Simulation summary

r2SCAN+rVV10 gives near-interfacial V_O in Si₀.₇₅Ge₀.₂₅(001)/SiO₂/HfO₂ (Si₀.₇₅Ge₀.₂₅ pseudomorphic to Si) (2.6 Å into the amorphous SiO2 from interface 1, the upper (001) face of Si0.75Ge0.25 against SiO2, total charge 0, reaction: among the atoms of Si-Si + a free H atom, a step that breaks Si-H and forms Si-Si and Si-H) (remark: one path at one site in one model; not checked against measurements) a final-state energy relative to the neutral site and a free H atom of -2.82 eV.
LAK on r2SCAN geometries predicts that an O atom (bonded to 3 In; 3.82 Å from the defect) at interstitial H (charge -1; as H on metal; nearest metals Ga at 1.7 Å, In at 2.0 Å, Ga at 2.6 Å, In at 3.6 Å and Ga at 3.7 Å) in amorphous ternary oxide containing indium and gallium in a mole ratio of 3 to 1 (remark: such values missed their lab check; a learned potential made the glass; usually not the lowest form at this charge) has a ¹⁷O C_Q of 4.68 MHz.
r2SCAN gives an O atom (bonded to 3 In; to 2 In and 1 Zn without the defect; 3.13 Å from the defect) at interstitial H (charge -1; as H on metal; nearest metals Zn at 1.7 Å, In at 2.2 Å, In at 2.4 Å, Zn at 3.1 Å and In at 3.1 Å) in amorphous ternary oxide containing indium and zinc in a mole ratio of 5 to 1 (remark: such values missed their lab check; a learned potential made the glass; usually not the lowest form at this charge; includes a lasting rearrangement of the glass) a ¹⁷O C_Q of 3.65 MHz and an electric-field-gradient (EFG) asymmetry η of 0.42.
HSE06 predicts that N on O's site next to Y on Hf's site in HfSiO4 in I41/amd (in its lowest form at each charge) (remark: the supercell may bias an open shell's anisotropy; not checked against measurements) has an algebraically smallest eigenvalue of P_ij, the elastic dipole tensor, in the 0 charge state (positive if the crystal expands) of 12.8 eV, an intermediate eigenvalue of the elastic dipole tensor in charge state 0 (positive for lattice expansion) of 16.8 eV and a highest principal component of the elastic dipole tensor, P_max (charge state 0, positive for expansion of the host) of 19.8 eV.
r2SCAN+rVV10 gives an α-In₂Se₃-type monolayer of In₂Se₂Te (Se-In-Te-In-Se from the bottom) (geometry optimized from a polar guess, CN 4 metal at the bottom and CN 6 metal at the top) (remark: not checked against measurements; another form is lower than the polar one) an In-Se distance for In with 4 neighbors of 2.66 Å, an In-Te distance for In with 4 neighbors of 2.71 Å, an In-Se distance for In with 6 neighbors of 2.70 Å and an In-Te distance for In with 6 neighbors of 3.02 Å.
RPBE//rev-vdW-DF2 gives the reaction IrCl* → Ir* + Cl* on Ir(111) precovered with 3.9 N per nm² (1.03 nm² cell) (remark: this method puts whole depositions too far uphill) a Δ_rE for separately adsorbed species of 1.27 eV.
r2SCAN+rVV10 gives the reaction Si-N + CH3OH → Si-OCH3 + H-N of one molecule with one Si-N bond in amorphous Si2N2O (at one 1.74 Å bond picked for a low product, with the attacked Si bonded to 1 O and 3 N, and the leaving N to 3 Si at angles of 115° and 121° to the bond) (remark: this method missed its lab check on reaction energies; a learned potential made the glass; the attacked bond doesn't fully break) an overall reaction energy from the free gas molecule and guest-free glass to the product (negative if downhill) of -0.87 eV.
optB88-vdW//rev-vdW-DF2 gives dissociation of adsorbed C₂H₅ into CH₃CH* and H* on Al-terminated NiAl(100) (remark: the same calculation in rev-vdW-DF2 missed its lab check) an activation barrier relative to the adsorbed reactant of 1.32 eV.